Simulation summary

the gas-phase dissociative ionization e⁻ + Ni(OH)(Me-amd) → Ni(OH) + Me-amd⁺ (rearranged) + 2 e⁻ (Me-amd: N,N'-dimethylacetamidinato) was studied in B2GP-PLYP-D3(BJ)//ωB97X-D3(BJ) (remark: not checked against measurements; spin-contaminated; an electronic state is unsure), where its thermochemical threshold at 0 K equals 12.29 eV.

rupture of the Si–Ge linkage of SiH₂(GeH₃)-GeH₃ (a molecular model of SiGe) on attack by HF together with CH3COOH in water (explicit solvation by 3 extra waters, 1 molar etchant in preassociated form, associative channel) was studied in LC-ωPBE-D3(BJ)/SMD//B3LYP-D4 (remark: this method missed its lab check; the change with temperature is unreliable; ωB97M-V's barriers for Ge and SiGe are far above those from measured etch rates), where its log10 of the per-bond transition state theory rate in s⁻¹ at 80 °C with 1 M preformed etchant complex equals -5.0.

Sodium incorporated on the hafnium sublattice in m-hafnium(IV) oxide (total spin moment of 2 μB in the +1 charge state and 1 μB in the 0 charge state) was studied in HSE06 hybrid DFT (remark: the same atoms are lower as another defect; from an extrapolated curve; such values missed their lab check), where its ΔE_rel at q = +1, initial geometry q = 0 equals 1.25 eV and its Huang–Rhys factor for lattice relaxation after the charge-state change 0 → +1, evaluated in charge state +1 equals 43.

The nitrogen interstitial in wurtzite zinc monoxide (charge +2, spin 1/2, about Cs symmetry, nucleus: O with 4 Zn at 1.93 to 1.98 Å, 4.17 Å from the atom with the most spin, mean of 2 alike) was studied in PBEsol on HSE06 geometries (remark: this charge is never the stable one; the sign means little, as η is near 1), where its ¹⁷O nuclear quadrupole coupling e²Qq/h equals -0.37 MHz.

Within r2SCAN+rVV10, the reaction AsH3(g) + H* → AsH2* + H2(g) (exchange with a surface group; the molecule's H atom bonds to the surface group's H atom, and the rest of the molecule stays on the surface) at a surface P atom on H-covered In0.5Ga0.5P(001)-2×2 (one H on each dimer, 1.28 nm² cell) (remark: one random arrangement of the alloy) is found to have a zero-point energy correction to the activation energy from the adsorbed state of -0.06 eV, a zero-point vibrational energy (ZPVE) correction to the TS energy, relative to the separated reactants of -0.03 eV, a zero-point vibrational contribution to ΔE_ads in the pre-reaction state of 0.04 eV and a ZPE correction to the reaction energy, separated reactants → separated products of -0.12 eV.

Within RPBE//rev-vdW-DF2, CH₃CHOH on the (110) surface of tungsten (remark: the same calculation in rev-vdW-DF2 missed its lab check) is found to have an energy of formation from CH₄(g), H₂O(g) and H₂(g) of 2.06 eV.

aqueous-phase germanium–oxygen bond cleavage by HF in germanium modeled as the GeH₂(GeH₃)–OH cluster (microsolvated by 3 extra waters, 1 mol/L etchant, associative route) was studied in ωB97M-V/SMD//B3LYP-D4 (remark: this method missed its lab check), where its effective activation Gibbs energy at 25 °C (maximum rise above the lowest preceding minimum, reactants included) equals 65.6 kJ/mol, its log10(k_Eyring/s⁻¹) per bond at 25 °C with 1 mol/L etchant equals 1.3 and its Eyring log(k2/M⁻¹ s⁻¹) per bond at 25 °C and infinite dilution equals 1.3.

an isolated pair of neutral F and K atoms (lowest electronic state found, relative to the separate atoms) was studied in scalar-relativistic r2SCAN (remark: not checked against measurements), where its potential energy of interaction with the atoms 1.5 Å apart equals 0.263 eV, its potential energy of interaction with the atoms 1.6 Å apart equals -1.837 eV and its potential energy of interaction with the atoms 1.8 Å apart equals -4.147 eV.

Manganese incorporated on the lanthanum sublattice in hexagonal lanthanum sesquioxide (total magnetic moment 3 μB for q = +1 and 4 μB for q = 0, metastable configuration at q = 0) was studied in HSE06 hybrid DFT (remark: one charge is never the lowest (negative U); such values missed their lab check), where its emission FWHM at 0 K for electron capture in charge state +1 equals 0.61 eV.

An H atom (neighbours Ga at 1.68 Å (which has 3 O), Ga at 1.89 Å (4 O); nearest O at 2.67 and 2.71 Å) at an O vacancy holding one H (charge -1; as H on metal; the missing O was bonded to 1 In and 2 Ga; nearest metals Ga at 1.8 Å, Ga at 2.0 Å, Ga at 2.8 Å, In at 3.0 Å and Zn at 3.3 Å) in amorphous In-Ga-Zn-O (In:Ga:Zn = 1:3:2) was studied in r2SCAN meta-GGA (remark: such values missed their lab check, which had only other elements; a learned potential made the glass; metals trap two of the electrons, and in HSE06 such forms are almost never as stable as charge +1; includes a lasting rearrangement of the glass), where its ²H quadrupolar coupling constant (C_Q) equals 0.070 MHz and its electric field gradient asymmetry parameter equals 0.18.

the gas-phase dissociative ionization e⁻ + AlCl2(OPh) → AlCl(OPh) + Cl⁺ + 2 e⁻ was studied in r2SCAN-D4//ωB97X-D3(BJ) (remark: not checked against measurements), where its thermochemical threshold at 0 K equals 17.95 eV.

Within r2SCAN+rVV10, the band of the symmetric C-H stretch of CH3 bonded to Si (one mode per cell) at the reacting site after the step O-H* + SiMe2(NMe2)2 → O-SiMe(NMe2)2* + CH4 on a-SiO₂ surface at a coverage of 4.1 OH/nm² (computational cell 1.5 nm² in area) (remark: not checked against measurements; one small patch, and a learned potential made the glass; the product may have lower forms) is found to have an IR intensity per cell from the dynamic dipole normal to the surface of 0.7 km/mol.

Hf-site co-substituted SrHfO₃ perovskite (1 Y + 1 Ta, 8-f.u. cell) (lowest-energy configuration found, zero stress, space group P-1, pseudocubic axes with a ≤ b ≤ c) was studied in r2SCAN+rVV10 (remark: this method missed its lab check), where its soft-mode frequency along the a axis equals 79 cm⁻¹, its soft TO mode frequency for E ∥ b equals 137 cm⁻¹, its polar soft-mode frequency ωSM along c equals 213 cm⁻¹, its fractional soft-mode contribution to ε_ion along a equals 0.11, its fractional soft-mode contribution to ε_ion along b equals 0.11 and its relative contribution of the soft mode to the lattice dielectric constant along c equals 0.14.

Pca2₁ Hf₀.₅Zr₀.₅O₂ with 3.12% Ca on cation sites, compensated by vacancies on 1.56% of O sites ((111) film, -1% epitaxial strain, one Zr₁₆Hf₁₅CaO₆₃ SQS supercell) was studied in r2SCAN+rVV10 (remark: not checked against measurements), where its mean static relative permittivity at constant strain equals 22.5, its low-frequency dielectric constant along the growth direction at constant strain equals 23.4, its average high-frequency dielectric constant ε∞ equals 4.84, its ε11^S (static, a = long axis) equals 19.5, its static dielectric constant along b at fixed strain equals 23.5 and its low-frequency dielectric constant along [001], the polar axis, at constant strain equals 24.4.

The reaction RuO4 → RuO4* (in which the surface's N-Si bond parts) on non-crystalline Si₃N₄ with areal densities of 4.3 F and 4.3 NH per square nanometre (1.16 nm² of surface per supercell) was studied in rev-vdW-DF2//r2SCAN+rVV10 (remark: not checked against measurements; its edge-sharing tetrahedra may be unusually reactive; one patch of a glass that a learned potential made; the slab has a lower form), where its E(adsorbed products) − E(separated reactants) equals 0.02 eV.

the aqueous-phase reaction between H₃PO₄ and SiF₃(OH) giving SiF₃(OP(O)(OH)₂) and H₂O (pure water as a continuum only, non-dissociated solutes at 1 mol/L) was studied in PBE0-D3(BJ)/SMD//B3LYP-D4 (remark: checked against only a few measurements), where its free energy of reaction ΔGr (T = 25 °C) equals 24.0 kJ/mol.

Within B2GP-PLYP-D3(BJ)//ωB97X-D3(BJ), the splitting of a free TaCl₂Br molecule into neutral TaClBr and Cl fragments (remark: not checked against measurements; a ground state's spin is unsure) is found to have a ΔE_diss(0 K) of 4.76 eV.

the N–Ba pair (neutral atoms, isolated) (lowest potential curve found, separated-atom asymptote set to zero) was studied in scalar-relativistic r2SCAN (remark: not checked against measurements), where its potential energy of interaction with the atoms 1.1 Å apart equals 37.76 eV, its potential energy of interaction with the atoms 1.2 Å apart equals 21.16 eV, its potential energy of interaction with the atoms 1.3 Å apart equals 11.06 eV, its potential energy of interaction with the atoms 1.4 Å apart equals 4.993 eV, its potential energy of interaction with the atoms 1.5 Å apart equals 1.377 eV and its potential energy of interaction with the atoms 1.6 Å apart equals -0.768 eV.

the electron-induced heterolytic cleavage SbOF₃ → SbOF₂⁺ + F⁻ in the gas phase was studied in ωB97M-V//ωB97X-D3(BJ) (remark: not checked against measurements; unsure, as CCSD(T) disagrees; a ground state's spin is unsure), where its thermochemical threshold at 0 K equals 11.33 eV.

Within scalar-relativistic LDA, the Rb–Sb pair (neutral atoms, isolated) (lowest potential curve found, separated-atom asymptote set to zero) (remark: not checked against measurements) is found to have a potential energy of interaction with the atoms 0.3 Å apart of 11050.6 eV, a potential energy of interaction with the atoms 0.35 Å apart of 7563.3 eV, a potential energy of interaction with the atoms 0.4 Å apart of 5262.2 eV, a potential energy of interaction with the atoms 0.45 Å apart of 3723.7 eV, a potential energy of interaction with the atoms 0.5 Å apart of 2726.6 eV and a potential energy of interaction with the atoms 0.6 Å apart of 1574.2 eV.

Within HSE06 hybrid DFT, an O vacancy with added NH near the interface of amorphous Al2O3 on bixbyite In2O3(001) (at a depth of 0.0 Å from interface 1 in bixbyite In₂O₃) (remark: one site in one model; a metastable level; the glass itself may hold the carrier; this method missed its lab check) is found to have a +2/+1 transition level above the VBM of bixbyite In₂O₃ of 0.89 eV and a +1/0 transition level above the VBM of bixbyite In₂O₃ of 0.68 eV.

A Se atom (bonded to 2 H, and to Ni of the surface) of intact adsorbed H2Se on bare NiAl (110) substrate (coverage = 1.08/nm2) was studied in r2SCAN ΔSCF on r2SCAN+rVV10 geometries (remark: not checked against measurements; at best metastable, as a reacted form is lower), where its Se 3d5/2 BE shift from Se with 2 bonded H neighbors in H₂Se vapor (WF of the adsorbate-free surface added) equals -1.40 eV, its selenium 3d5/2 chemical shift (initial-state part, relative to selenium bonded to 2 H in H₂Se vapour, after adding the work function of the surface without adsorbates) equals 2.02 eV and its relaxation contribution to the Se 3d5/2 chemical shift relative to Se bonded to 2 H in the free H₂Se molecule, after addition of the adsorbate-free substrate's work function equals -3.42 eV.

Within ωB97M-V/SMD//B3LYP-D4, the first transition state in the aqueous cleavage of the Ge-O bond of Ge(OH)F2-OGe(OH)3 (a cluster model of GeO2) by acid hydrolysis with H3O⁺ (3 further explicit waters, etchant at 1 mol/L, associative path; at this point: Ge-O forms) is found to have a bond order (Wiberg) of the Ge–O linkage to the departing fragment of 0.80, an IAO charge on the central Ge atom of 1.91 e, a leaving O atom charge (IAO) of -0.92 e and a Wiberg bond index of the forming Ge–O bond of 0.06.

An O atom (bonded to 1 Ga and 3 Zn; to 1 Ga and 2 Zn without the defect; 3.55 Å from the defect) at an O vacancy (charge +2; the missing O was bonded to 1 In, 1 Ga and 2 Zn; nearest metals Zn at 1.8 Å, In at 2.1 Å, Zn at 2.5 Å, Ga at 2.7 Å and Zn at 3.1 Å) in amorphous In-Ga-Zn-O (In:Ga:Zn = 2:1:3) was studied in r2SCAN meta-GGA (remark: such values missed their lab check; a learned potential made the glass; includes a lasting rearrangement of the glass), where its ¹⁷O quadrupolar coupling constant C_Q equals 2.47 MHz and its electric field gradient asymmetry parameter equals 0.41.

Within RPBE//r2SCAN+rVV10, the ligand transfer O* + SOCl2 → O-SOCl* + Cl*, which hands Cl to a top W atom (originally bonded to 5 O) on clean m-WO₃(001) (periodic surface cell, 1.08 nm² in area) (remark: not checked against measurements) is found to have an Ea from the adsorbed state of 1.01 eV, a TS energy relative to separated reactants of 1.30 eV and a highest overall barrier between any state and a later state on the energy profile of 1.30 eV.

H₂S on non-crystalline Al₂O₃ with 7.2 F per nm² (undissociated, 0.90 molecules/nm²) was studied in RPBE-D3//r2SCAN+rVV10 (remark: not checked against measurements; one small patch, and a learned potential made the glass; the surface is metastable, as it has a lower form; a bond of the surface opens), where its adsorption energy, negative when adsorption is favourable equals -0.89 eV.

the gas-phase dissociative electron attachment e⁻ + PH2(NHtBu) → PH2 + NHtBu⁻ was studied in PBE0-D3(BJ)//ωB97X-D3(BJ) (remark: not checked against measurements), where its thermochemical threshold at 0 K equals 2.34 eV.

Cu in place of one Al atom 2.1 Å below the Al/Ru-terminated RuAl(110) surface was studied in rev-vdW-DF2, where its h_Cu above the clean-surface top atomic plane equals -2.11 Å, its Cu offset from the lattice site equals 0.01 Å, its nearest Cu–Ru separation equals 2.56 Å, its nearest Cu–Al separation equals 2.96 Å, its atoms-in-molecules (AIM) charge of copper equals 0.05 e and its max. host atom displacement equals 0.06 Å.

the reaction CoCl* → Co* + Cl* on Si-terminated CoSi2(111) precovered with 2.7 Co per nm² (slab area 1.12 × 10⁻¹⁴ cm² per cell) was studied in rev-vdW-DF2 (remark: the program warned about an electronic state), where its dTS(Co-Cl), breaking bond equals 3.35 Å, its transition-state imaginary-mode wavenumber with immobile slab atoms, sign dropped equals 38 cm⁻¹, its net adsorbate charge at the transition state from Bader analysis equals -0.71 e and its ZPE difference between transition state and initial state equals 0.00 eV.

Scandium incorporated on the gallium sublattice in wurtzite gallium mononitride (electrically neutral, 1x10^20 defects/cc) was studied in HSE06 (partly with r2SCAN force constants) + T-matrix and Boltzmann transport (remark: the same calculation in r2SCAN missed its lab check; from a small supercell, whose images affect the defect strongly), where its average inverse relaxation time for phonon-defect scattering at 1 THz equals 0.064 ns⁻¹, its average inverse relaxation time for phonon-defect scattering at 1.5 THz equals 0.32 ns⁻¹, its average inverse relaxation time for phonon-defect scattering at 2 THz equals 0.98 ns⁻¹, its average inverse relaxation time for phonon-defect scattering at 3 THz equals 4.9 ns⁻¹, its average inverse relaxation time for phonon-defect scattering at 4 THz equals 16 ns⁻¹ and its average inverse relaxation time for phonon-defect scattering at 6 THz equals 10 ns⁻¹.

Within scalar-relativistic r2SCAN, an isolated pair of neutral Cr and Bi atoms (lowest electronic state found, head-on collision, by centre-of-mass energy) (remark: not checked against measurements; lacks spin-orbit coupling, which matters here) is found to have a distance of closest approach r0 at E = 1 eV of 2.050 Å, a distance of closest approach r0 at E = 3 eV of 1.929 Å, a distance of closest approach r0 at E = 10 eV of 1.718 Å, a distance of closest approach r0 at E = 30 eV of 1.467 Å and a distance of closest approach r0 at E = 100 eV of 1.173 Å.

a bilayer of GaSe-type Ga2SSe (Se-Ga-Ga-S from the bottom) on H-MoTe2 in AbA BccB stacking (site order bottom to top, uppercase = anion, coherently strained layers) was studied in rev-vdW-DF2 with spin-orbit coupling (remark: not checked against measurements), where its theoretical band gap equals 0.85 eV.